[r²SCAN+U] Sc2MnCuO5 (#187): formation energy = -2.82 eV per atom